[DFT-HSE06] rhombohedral GdOF(10-11), outermost layer F, subsurface Gd, from the bulk band edges: electron affinity (EA) = 1.69 eV
[r2SCAN+rVV10] Zn3BeTe4 (P-43m), (210) surface, ending in Be (out of ZnBe) over Te, half a plane of Zn and Te, from the bulk band edges: electron affinity (EA) = 2.88 eV
[DFT-r2SCAN] CuAlTeSe(110) (Cc), outermost layer Se, subsurface Al, Se and Al, from the bulk band edges: electron affinity (EA) = 3.70 eV
[r2SCAN+U] SrAg2NiF6 (P21/c), (001) surface, ending in F over 2 Ag, from the bulk band edges: electron affinity (EA) = 3.99 eV
[DFT-HSE06] SrAgSeF (P4/nmm), (001) surface, ending in half a plane of Ag over Se, from the bulk band edges: electron affinity (EA) = 3.64 eV
[DFT-HSE06] Ba3LaIrO6 (R-3c), (11-20) surface, ending in 2 Ba over 2 O, from the bulk band edges: electron affinity (EA) = -0.15 eV
[r2SCAN+rVV10] ordered Sb2Se1.5S1.5(001) (Pmc2_1), outermost layer Se, subsurface Sb, from the bulk band edges: electron affinity (EA) = 4.17 eV
[DFT-r2SCAN] 15R-ZnS(01-12) (R3m), outermost layer half a layer of S, subsurface Zn, S, Zn and S, from the bulk band edges: electron affinity (EA) = 3.76 eV; vs observed: ZnS (cubic, F-43m): electron affinity 3.9 eV (298 K)
[DFT-r2SCAN] Y2CuO4(311) (Cmce), outermost layer half a layer of O, subsurface 2 O and O, from the bulk band edges: electron affinity (EA) = 4.77 eV
[DFT-HSE06] SbO(AsO4) (P2_12_12_1), (001) surface plane, outermost layer 2 O, subsurface Sb, from the bulk band edges: electron affinity (EA) = 6.78 eV
[DFT-r2SCAN] Au2S(100) (Pn-3m), outermost layer half a layer of Au, subsurface S, from the bulk band edges: electron affinity (EA) = 4.15 eV
[DFT-HSE06] ordered Mg0.25Zn0.75Se(110) (I-42m), outermost layer Zn2Se2, subsurface MgZnSe2, from the bulk band edges: electron affinity (EA) = 3.90 eV
[DFT-r2SCAN] Ge3O4 (Pbam), (100) surface, ending in GeO over O, from the bulk band edges: electron affinity (EA) = 3.89 eV
[DFT-r2SCAN] K3Ta2AsS11 (Cc), (110) surface, ending in S over KAsS, from the bulk band edges: electron affinity (EA) = 3.48 eV
[DFT-r2SCAN] orthorhombic perovskite SrZrO3(100) (Pnma), outermost layer 2 O, subsurface SrO, from the bulk band edges: electron affinity (EA) = 2.22 eV
[DFT-r2SCAN] SrAl2O4(001) (C2), outermost layer Sr, subsurface O, from the bulk band edges: electron affinity (EA) = 1.37 eV